According to DFT (r2SCAN), LiSc2O3 (Cmmm) has a ΔHf of -3.21 eV/atom.
At the OFR2 level, CrFe3 (Pm-3m) shows a ΔHf of 0.09 eV/atom.